Calculated properties

PBEsol ΔSCF on r2SCAN+rVV10 geometries predicts that a Si atom (bonded to H and 3 Cl, and to N of the surface) of intact adsorbed SiHCl3 on bare TiN(100) (coverage 0.86 per nm²) (remark: its lab check passed, but had no case like this; at best metastable, as a reacted form is lower) has a Si 2p3/2 core-level binding energy relative to E_F (calibrated against one experimental peak) of 101.80 eV. r2SCAN+rVV10 predicts that the etch step (*O)2SiF2 + F(g) → (*O)SiF3 + *O• (F• breaking the Si-O back bond, from the Si side) on a-SiO2 with an areal fluorine density of 4.1×10¹⁴ cm⁻² (at a site where one Si atom starts bonded to F at 1.56, F at 1.58, O at 1.60, O at 1.61 Å, 1.45 nm² cell) (remark: this method missed its lab check on barriers; one patch of a glass that a learned potential made; one site of one small amorphous model; semilocal DFT tends to lower or remove radicals' barriers; the saddle covers only a later part of the step; the saddle covers only part of the step; the surface is metastable, as it has a lower form) has an activation barrier in the reverse direction of 0.43 eV. HSE06 predicts that interstitial H near the interface of nitrided SiO2 on the polar faces of 4H-SiC (3.5 Å into the amorphous SiO2 from interface 1, the Si face, (0001), of 4H-SiC against nitrided SiO2, bonded to 1 O at charge +1, bonded to 1 Si at charge -1) (remark: one site in one model; a metastable level; its depth differs with its charge; this method missed its lab check) has a Fermi level above the 4H-SiC VBM at which charge states +1 and 0 have equal formation energy of 3.02 eV, an E_CBM − ε(+1/0) in 4H-SiC of 0.12 eV, a +1/0 trap level above the valence band edge of amorphous SiO2 of 5.54 eV and a depth of the (+1/0) defect level below the conduction band edge of amorphous SiO2 of 1.93 eV. rev-vdW-DF2 gives Bi_2 cluster supported on a WSe2 monolayer (unreacted with the surface) (remark: the same calculation in r2SCAN+rVV10 missed its lab check) an energy of the heaped or upright form less the flat-lying form of 0.11 eV. CCSD(T)//ωB97X-D3(BJ) predicts that the gas-phase ion-pair formation e⁻ + TaCl3 → TaCl2⁺ + Cl⁻ + e⁻ (remark: not checked against measurements; a ground state's spin is unsure) has a 0 K thermochemical threshold energy of 9.09 eV. HSE06 on r2SCAN geometries gives the recoil ejection of F from the surface of F-substituted H:Si(100)-(2×1) (3.4 F/nm² replacing H, originally one H per dimer atom) (kick along the outward normal to the F atom, which has 1 F-Si bond to the surface and is outermost, 1.18 nm² cell at 0 K) (remark: the same calculation in r2SCAN missed its lab check on differences between elements' cohesive energies) an energy to remove a neutral F atom to infinity without relaxation of 5.70 eV. r2SCAN + T-matrix and Boltzmann transport gives a bismuth-on-silicon substitution in 4H-carborundum (P6_3mc, No. 186) (4H polytype, hexagonal (h) Si site, charge +1, no free-carrier scattering, 1e20 defects/cm³) (remark: this method missed its lab check on dopants that give free carriers; the defect's scattering is probably a little low) an average rate of phonon scattering by defects at 2 THz from bond-stiffness changes alone of 0.037 ns⁻¹, an average rate of phonon scattering by defects at 3 THz from bond-stiffness changes alone of 0.24 ns⁻¹, an average rate of phonon scattering by defects at 4 THz from bond-stiffness changes alone of 1.0 ns⁻¹, an average rate of phonon scattering by defects at 6 THz from bond-stiffness changes alone of 11 ns⁻¹, an average rate of phonon scattering by defects at 8 THz from bond-stiffness changes alone of 88 ns⁻¹ and an average rate of phonon scattering by defects at 12 THz from bond-stiffness changes alone of 33 ns⁻¹. r2SCAN ΔSCF on r2SCAN+rVV10 geometries predicts that an F atom (bonded to Al of the surface; F-surface Al 1.66 Å) of reacted NF3 (split into N (on N) and 3 × F (on Al)) on bare AlN(10-10) (coverage 1.08 per nm²) (remark: not checked against measurements; other products may be lower) has a F 1s XPS chemical shift referenced to the F atom bonded to N in the free NF3 molecule of -6.40 eV, an initial-state part of BE(F 1s) − BE(1s of N-bonded F in NF3 gas) of -5.28 eV and a screening contribution to the F 1s binding energy shift with respect to F bound to N in gaseous NF3 of -1.12 eV. r²SCAN predicts that nitrogen diffusing interstitially in elemental ruthenium (P6_3/mmc, No. 194) (remark: this method missed its lab check on diffusivities) has a migration barrier for 3D diffusion without ZPE correction of 1.21 eV and a zero-point-corrected energy barrier to three-dimensional migration of 1.21 eV. r2SCAN+rVV10 gives polar orthorhombic (Pca21) ZrO2 with Ge on 6.25% of the cation sites ((111) film at 0% biaxial strain, one quasi-random Zr30Ge2O64 cell, single domain, axis 1 the long one and 3 along the polarization as counted from fluorite) (remark: not checked against measurements) a stress-form piezoelectric constant (e33) of -1.99 C m⁻², a stress-form piezoelectric constant (e31) of -2.33 C m⁻², a stress-form piezoelectric constant (e32) of -2.21 C m⁻², a stress-form piezoelectric constant (e15) of -0.40 C m⁻² and a stress-form piezoelectric constant (e24) of 0.96 C m⁻². r2SCAN molecular dynamics gives one impact of a neutral 35 eV Ar atom on two-dimensional MoS2 monolayer (incident along the normal, aimed at a point 0.1 Å from the middle of the widest gap between the top atoms, on a line that passes 1.73 Å from S at the top and 1.87 Å from S at the top, slab at 0 K) (remark: one trajectory, not a mean) a kinetic energy of the remaining atoms at the end of the simulation (349 fs) of 12.70 eV, a final ΔE_pot (t = 349 fs) of 11.06 eV and a dissipated energy E_diss from damping that mimics the surrounding solid (end of run, 349 fs) of 2.07 eV. DD-r2SCAN predicts that a nitrogen-on-boron antisite defect in c-boron nitride (in its lowest form at each charge) (remark: not checked against measurements) has an Ω_rel at q = 0 of 1.8 Å^3, a dE_f/dε for biaxial strain in the (001) plane, tension positive, q = 0 of -72 meV/%, a strain sensitivity of the defect formation energy under [110] uniaxial tensile stress, signed minimum over orientations (q = 0) of -138 meV/% and a dE_f/dε for uniaxial stress ∥ [110] (ε > 0 in tension, q = 0, max. over orientations) of 65 meV/%. r2SCAN with half a core hole predicts that the O atom (of those within 4 Å) whose 1s level changes most at an O vacancy (charge 0) in amorphous oxide with a metal composition of In:Ga:Zn = 2:1:2 (remark: such values missed their lab check; a learned potential made the glass; some sites may ionize in a larger cell) has a shift of the intensity-weighted mean energy of the oxygen K-edge absorption from the same atom's defect-free value, averaged across 16 sites of -0.08 eV, an O K-edge XANES centroid shift vs. the same atom without the defect (min of 16 sites) of -0.48 eV, an O K-edge absorption centroid shift relative to the same atom without the defect, maximum over 16 sites of 0.21 eV, an O K-edge XAS centroid shift std. dev. (1σ, 16 sites) of 0.19 eV, a defect-induced shift of the O K-edge XANES centroid for the same atom (mean of the 4 sites with 2 Ga + 1 Zn coordination) of -0.03 eV and a defect-induced shift of the O K-edge XANES centroid for the same atom (mean of the 4 sites with 2 In + 2 Zn coordination) of -0.12 eV. transition-state theory on CCSD(T)//PBE0-D3(BJ) with Lindemann falloff predicts that the gas-phase reaction Rh(acac)(cod) → Rh(CH3)(cod) + CH3C(O)CHCO (acac: acetylacetonate, cod: 1,5-cyclooctadiene) (remark: the same calculation in ωB97M-V missed its lab check on main-group rates; the saddle lies below the separated products; a bond opens before this saddle, over an unknown barrier) has a log10 of the upper limit to the rate constant in s⁻¹ at 300 °C in 100 Pa of N2 of -6.6. HSE06 predicts that N on O's site in amorphous In-Ga-Zn oxide (In:Ga:Zn = 3:1:2) (at an O site originally bonded to Zn at 1.93 Å, In at 2.17 Å, Zn at 2.22 Å, In at 2.26 Å) (remark: a learned potential made the glass; not checked against measurements, and a related check on crystals missed; one site in one model) has a (+1/-1) transition level above the valence band of 1.58 eV. harmonic transition-state theory on optB88-vdW//rev-vdW-DF2 predicts that the reaction Al(acac)I* → AlI* + acac* on Al/Co-terminated CoAl(110) (acac: acetylacetonate) (remark: the same calculation in rev-vdW-DF2 missed its lab check on barriers; a pose with a barely broken bond is lower; the saddle has no imaginary mode on a rigid slab; DFT didn't follow the whole path) has a log10(k_f/s⁻¹) at 200 °C of 0.3, a log10(k_f/s⁻¹) at 300 °C of 2.1 and a log10(k_f/s⁻¹) at 400 °C of 3.4.